{"formula": "α-cristobalite SiO₂(101) surface with a single-silanol density of 4.9 nm⁻²", "case": "reaction O-Hf(C5H5)(NMe2)2* + MeOH → O-Hf(C5H5)(NMe2)(OMe)* + HNMe2 (co-reactant's ligand exchange; following O-H* + HfCp(NMe2)3 → O-Hf(C5H5)(NMe2)2* + HNMe2; the grafted Hf is bonded to one O of the surface), A = 1.63 nm² per surface cell", "xc": "transition-state theory on ωB97M-V//r2SCAN+rVV10", "remark": "r2SCAN+rVV10 missed its lab check on barriers; a higher saddle may lie on the way; a lower path may exist", "log10 of the rate constant of crossing the barrier in s⁻¹ (from the adsorbed state, 300 °C)": 8.8, "log10 of the rate constant of crossing the barrier in s⁻¹ (from the adsorbed state, 400 °C)": 9.4}